Calculated properties

crystal & space group & system & method & remark & result \\
\hline
interstitial H near the interface of SiO$_2$ with Al$_{0.25}$Ga$_{0.75}$N of either polarity & - & amorphous SiO$_2$ on Al$_{0.25}$Ga$_{0.75}$N(0001) (metal polarity), interface 1, 3.6 Å into the SiO$_2$, with 1 O bond(s) at charge +1 and 1 Si bond(s) at charge -1 & HSE & one site in one model; one charge is only metastable; the defect moves or rebonds away from this site; not converged with the cell's size; its depth differs with its charge; this method missed its lab check; includes rebonding & mass-weighted distortion ΔQ (+1/0) 23.2 amu^½ Å \\
bare, unpassivated ($\bar{1}$11) surface of the monoclinic polymorph of HfO$_2$ & - & Si atom (bonded to 3 H and N, and to O of the surface) of intact adsorbed SiH3(NiPr2), coverage 0.76 × 10¹⁴ cm⁻² & PBEsol ΔSCF on r2SCAN+rVV10 geometries & its lab check passed, but had no case like this; at best metastable, as a reacted form is lower & Si 2p3/2 core-level binding energy (CLBE, from the surface's pre-adsorption vacuum level, aligned to one measured peak) 105.64 eV \\
a-Ga$_2$O$_3$ & - & reaction Ga-O + HBr → Ga-Br + H-O of one molecule with one Ga-O bond, scission of a representative 2.01 Å bond, with 6 O around the attacked gallium and 3 Ga around the leaving oxygen, whose other bonds lie 112° and 136° from it & r2SCAN on r2SCAN+rVV10 geometries & the same calculation in r2SCAN+rVV10 missed its lab check on reaction energies; a learned potential made the glass; other bonds change too; the search is unsure in glasses with a metal; the molecule falls apart with no barrier; includes a lasting rearrangement of the glass & energy of reaction from the separated gas molecule and glass, negative when energetically favored 2.32 eV \\
bare W(110) & - & reacted InCl3 (split into In (on W) and 3 × Cl (on W)), coverage 0.88 per nm² & r2SCAN on r2SCAN+rVV10 geometries & other products may be lower & work function of the adsorbate-covered surface 4.44 eV \\
α-quartz SiO$_2$ & P3$_2$21 & defect pair of S substituting for O and Ge substituting for Si (SO–GeSi), charge +1, spin 1/2, about C1 symmetry, nucleus: O with 2 Si at 1.62 Å, 3.31 Å from the atom with the most spin & r2SCAN on HSE06 geometries & in a test radical the isotropic part was over 25% off the all-electron value & Fermi contact hyperfine coupling a$_{iso}$ of ¹⁷O -6.26 MHz; ¹⁷O anisotropic hfi parameter (A∥ − a)/2 -2.53 MHz \\
ferroelectric o-phase (Pca21) Hf$_{0.5}$Zr$_{0.5}$O$_2$ (001) layer between two grounded Ti-terminated TiN (111) contacts & - & 8 cation planes thick, ordered alloy, rock-salt TiN strained to fit the film, abrupt single-domain model, polarization counted from cubic fluorite, with 1/2 O removed and 1/2 F added for each outermost cation at its top interface, polarized toward the top interface & PBEsol on r2SCAN+rVV10 geometries & not checked against measurements; the reference film became distorted at an interface; includes any change in the interface's reconstruction & energy change from the stoichiometric interface (relative to O2 and F2 at 0 K, uncorrected) 0.75 eV per O replaced \\
reaction Ti(N(CH3)2)2Cl2* + H* → Ti(N(CH3)2)Cl2* + HN(CH3)2* on Si/Ti-terminated C54-TiSi2(131) (axes a < b < c) & - & - & harmonic transition-state theory on r2SCAN+rVV10//rev-vdW-DF2 & the same calculation in rev-vdW-DF2 missed its lab check on barriers & base-10 logarithm of the per-site forward rate constant in s⁻¹ at 200 °C and unit coverages -0.5; base-10 logarithm of the per-site forward rate constant in s⁻¹ at 300 °C and unit coverages 2.0; base-10 logarithm of the per-site forward rate constant in s⁻¹ at 400 °C and unit coverages 3.8; base-10 logarithm of the per-site reverse rate constant in s⁻¹ at 300 °C and unit coverages -8.9 \\
initially clean GaN(10$\bar{1}$0) with 9.1 adsorbed HBr molecules per nm² & - & reaction HBr(g) → HBr(surface, split or whole), periodic surface cell, 0.99 nm² in area & RPBE//r2SCAN+rVV10 & not checked against measurements; a rebuilt layer, which a real surface needn't reach & mean differential reaction energy over the range from zero to this coverage -1.65 eV; mean reaction energy between 6.1 nm⁻² and this coverage -0.58 eV \\
LiF & Fm-3m & in tension along [100], other stresses relaxed & GGA-PBEsol & - & tensile stress (true) at 1% extension 0.98 GPa; tensile stress (true) at 2.5% extension 2.23 GPa; tensile stress (true) at 5% extension 3.84 GPa; tensile stress (true) at 7.5% extension 4.96 GPa \\
the aqueous cleavage of the Ge-O bond of Ge(OH)3-OSiH3 (a cluster model of SiGe's oxide) by F⁻ & - & 6 further explicit waters, etchant at 1 mol/L, associative path & B3LYP-D4/C-PCM & this method missed its lab check & rise in G at 25 °C evaluated between the same two points as the ωB97M-V barrier 47.8 kJ/mol \\
hydroxylated α-Al$_2$O$_3$(1$\bar{1}$02) with 4.1 terminal and 4.1 bridging OH per nm² & - & ordered monolayer of the aminosilane C8H21NSi (O-H* + R-SiMe2(NMe2) → O-SiMe2R* + HNMe2, R = butyl), packing density 2.05 molecules/nm², 1 per supercell & BEEF-vdW on rev-vdW-DF2 geometries & not checked against measurements & reaction energy per molecule relative to the uncoated surface and gas-phase molecules (negative = favorable) -1.18 eV \\
one In atom on free-standing monolayer h-BN with a single B vacancy, at 4% biaxial tension & - & at the transition state for passing through & r2SCAN+rVV10 & - & absolute out-of-plane displacement from the sheet mid-plane 0.00 Å; net Bader charge of In 1.61 e; In magnetic moment (Hirshfeld) 0.00 Bohr magnetons; net spin moment 0.0 Bohr magnetons; d$_{min}$(In–N) 1.91 Å; sheet distortion energy (E$_{dist}$) 0.83 eV \\